Simulation summary

When a Cl atom (in Cl4Si2; bonded to Si; one of 4 alike) of reacted Si2Cl6 (split into Cl4Si2 (on O) and 2 × Cl (on Hf)) on hydroxylated monoclinic HfO<sub>2</sub>(-111) slab carrying 2.3 terminal OH groups, 2.3 bridging OH groups and 2.3 H<sub>2</sub>O molecules per square nanometer of surface (coverage = 0.76/nm2) is calculated with r2SCAN ΔSCF on r2SCAN+rVV10 geometries (remark: its lab check passed, but had no case like this; other products may be lower), the E<sub>B</sub>(Cl 2p3/2) (adsorbate-free surface E<sub>vac</sub> = 0, calibrated to one experimental line) is 204.51 eV. When a wurtzite-structured ZnO(0001) thin film with nitrogen-terminated WN(0001) top and bottom electrodes shorted together (8 cation planes thick, NiAs-type WN strained to fit the film, abrupt single-domain model, at the interface that the polarization points away from) is calculated with r2SCAN+rVV10 (remark: not checked against measurements; an electrode reconstructed), the interlayer spacing between the last cation layer of the film and the first electrode layer is 2.95 Å, the buckling of the interfacial electrode plane is 0.32 Å, the total Bader charge in the interface-side half of the electrode slab is 2.29 e/nm², the mean Bader charge on the outermost oxygen atoms of the film is -1.21 e and the maximum height of the film's O atoms above its outermost cation plane is 0.51 Å.